DFT results

Task: estimate the HSE06-D3(BJ)//r²SCAN+rVV10 result for the reaction triazole → C2H2N3* + H* (by N-H scission; triazole = 1,2,4-triazole) on amorphous Al2O3 with 7.2 OH per nm² (1.11 nm² cell) (remark: r2SCAN+rVV10 missed its lab check on barriers; one patch of a glass that a learned potential made; other bonds change too; the slab has a lower form).
Answer: apparent barrier (transition state vs. separated reactants) -0.71 eV

Q: What does HSE06-D3(BJ)//r²SCAN+rVV10 give for the reaction O-H* + Ru(EtCp)2 → O-Ru(EtCp)* + EtCpH (Ru(EtCp)2 = bis(ethylcyclopentadienyl)ruthenium) at a full inhibitor layer of trimethoxy(propyl)silane (bound by Si(nPr)(OMe)3 + H* → SiC5H13O2* + CH4O; 2.8 per nm²), less one molecule per cell, on amorphous SiO2 with 4.1 OH per nm² (1.45 nm² cell) (remark: not checked against measurements; one patch of a glass that a learned potential made; the slab has a lower form)?
A: The apparent barrier (transition state vs. separated reactants) is 1.77 eV, the E_TS − E_IS, with the adsorbed state as initial state (IS) is 2.61 eV, the reaction energy to the adsorbed products, relative to the separated reactants is 1.00 eV and the ΔE_r for non-interacting reactants going to non-interacting products is 2.16 eV.

Q: What does rev-vdW-DF2//r²SCAN+rVV10 give for the reaction RuO4 → RuO4* (between the inhibitors) at a full inhibitor layer of trichloro(propyl)silane (bound by Si(nPr)Cl3 → SiC3H7Cl2* + Cl*; 2.0 per nm²) on bare Cu(111) (1.48 nm² cell) (remark: not checked against measurements; the inhibitors move aside, over an unknown barrier; the top may be a constrained point on the way into the layer)?
A: The apparent barrier (transition state vs. separated reactants) is -0.22 eV and the E_TS − E_IS, with the adsorbed state as initial state (IS) is 0.30 eV.

Q: What does optB88-vdW//r²SCAN+rVV10 give for the reaction MoO2Cl2 → MoO2Cl* + Cl* at a full inhibitor layer of phenol (bound by phenol → C6H5O* + ½ H2; 2.6 per nm²) on pristine Mo(110) (simulation cell cross-section 1.54 nm²) (remark: not checked against measurements; from a constrained structure, not a true saddle)?
A: The apparent barrier (transition state vs. separated reactants) is 0.22 eV and the E_TS − E_IS, with the adsorbed state as initial state (IS) is 0.90 eV.